V2O5 (P212121) by r²SCAN+U → shear modulus 33 GPa, Young's modulus 75 GPa
MgZn₂N₂ (P-3m1) by DFT (PBEsol) → shear modulus 64 GPa, Young's modulus 167 GPa
Co12[BO(OH)2](OH)23 (P1) by r²SCAN+U+rVV10 → shear modulus 14 GPa, Young's modulus 36 GPa
K₂Sn₂O₃ (I2₁3) by r2SCAN meta-GGA → shear modulus 19 GPa, Young's modulus 46 GPa
HfTiFe2 (P4/mmm) by r2SCAN meta-GGA → shear modulus 109 GPa, Young's modulus 275 GPa
Ag7CuMnGa7O8S8 (P1) by r2SCAN meta-GGA → shear modulus 14 GPa, Young's modulus 38 GPa
TmNb₃MoS₈ (P6₃/mmc) by r2SCAN meta-GGA → shear modulus 54 GPa, Young's modulus 132 GPa
KSr5Ni8Zn4Ge7As5 (P4mm) by r2SCAN meta-GGA → shear modulus 25 GPa, Young's modulus 66 GPa
Dy₂NCl₃ (Pbcn) by r²SCAN+rVV10 → shear modulus 31 GPa, Young's modulus 81 GPa
MnGa₄ (Im-3m) by r2SCAN meta-GGA → shear modulus 68 GPa, Young's modulus 162 GPa
Ba₂Sr₂Ca₂H₇Cl₄F (Pmm2) by r2SCAN meta-GGA → shear modulus 25 GPa, Young's modulus 64 GPa
Sr2Nb2SiO7 (Pca21) by r2SCAN meta-GGA → shear modulus 38 GPa, Young's modulus 102 GPa
Zn₂Mo₃O₈ (P6₃mc) by r2SCAN meta-GGA → shear modulus 75 GPa, Young's modulus 198 GPa
KAuC (Cmcm) by r2SCAN meta-GGA → shear modulus 19 GPa, Young's modulus 49 GPa
TiWN₃ (Cmcm) by DFT (PBEsol) → shear modulus 155 GPa, Young's modulus 397 GPa
Na₂Pt₂CuAg (C2/m) by r2SCAN meta-GGA → shear modulus 45 GPa, Young's modulus 116 GPa